Simulation summary

At the HSE06 level, MoNi5 in Cmmm, no. 65 shows a formation energy from the elements of 0.2 eV atom⁻¹.
According to PET-OMat-S (machine-learned potential), WRuSiGe3 in Amm2 has a formation energy from the elements of 0.0 eV atom⁻¹.
According to PBEsol, In2GaBBi2Sb2 in Pmm2, no. 25 has a formation energy from the elements of 0.2 eV atom⁻¹.
At the AM05 level, Pb3Sn2CdTe6 in C2/m, no. 12 (remark: doubtful: it includes the strain energy of another functional's geometry) shows a formation energy from the elements of -0.3 eV atom⁻¹.
According to optB88-vdW, BaSrMg2SiGe in Imm2 (remark: doubtful: it includes the strain energy of another functional's geometry) has a formation energy from the elements of -0.5 eV atom⁻¹.
At the r2SCAN-L level, ScLiSSe in R3m, no. 160 shows a formation energy from the elements of -1.8 eV atom⁻¹.
At the vdW-DF-C09 level, PdCu4 in I4/m, no. 87 shows a formation energy from the elements of -0.1 eV atom⁻¹.
According to SevenNet-l3i5+D3(BJ) (machine-learned potential), ZrTiS4Br3Cl in P1 has a formation energy from the elements of -1.3 eV atom⁻¹.
At the r2SCAN+rVV10 level, ordered GeS0.2Te0.8 in R3m, no. 160 (remark: doubtful: it relaxed to a cell whose proportions differ from the given one's by over 8%) shows a formation energy from the elements of 0.0 eV atom⁻¹.
At the rSCAN level, Ag2CuAsS4 in I-4, no. 82 (remark: doubtful: it includes the strain energy of another functional's geometry) shows a formation energy from the elements of -0.2 eV atom⁻¹.
At the SOGGA level, Nb4AsP3 in Cm shows a formation energy from the elements of -1.0 eV atom⁻¹.
At the PBEsol level, TaPd6Zn in P4/mmm, no. 123 shows a formation energy from the elements of -0.5 eV atom⁻¹.
At the BLYP+D3 level, Rb2K2OBr2 in I4/mmm, no. 139 shows a formation energy from the elements of -2.0 eV atom⁻¹.
According to r2SCAN, SiGe3C4 in Pm has a formation energy from the elements of 0.9 eV atom⁻¹.
According to rMS-RPBEl, CaPt2GaSi in I4mm has a formation energy from the elements of -0.9 eV atom⁻¹.
According to SCAN+rVV10, HgCu4 in I4/m (remark: doubtful: it includes the strain energy of another functional's geometry) has a formation energy from the elements of 0.1 eV atom⁻¹.
According to PBEsol, Zn6Te5Se in Cm has a formation energy from the elements of -0.4 eV atom⁻¹.
According to rVV10, ordered Sr0.5Ca0.5I0.75Br1.25 in Cm, no. 8 has a formation energy from the elements of -2.2 eV atom⁻¹.
According to RPA@r2SCAN, Ag3Pd in Pm-3m has a formation energy from the elements of -0.1 eV atom⁻¹.
According to rVV10, Zr2SiAsTe2 in P-4m2, no. 115 has a formation energy from the elements of -0.8 eV atom⁻¹.
At the RPA@r2SCAN level, L12 Cu3Al shows a formation energy from the elements of -0.2 eV atom⁻¹. Experimentally, Cu3Al (phase not stated) has a formation enthalpy of -16.8 kcal/mol, or -0.182 eV/atom (298 K).
According to HSE06, Pb2ZrHfO6 in R3m has a formation energy from the elements of -2.6 eV atom⁻¹.
At the r2SCAN level, SnPbSeTe in Pmm2, no. 25 shows a formation energy from the elements of -0.4 eV atom⁻¹.
According to MS2, Mo2Zn in P-3m1 has a formation energy from the elements of 0.1 eV atom⁻¹.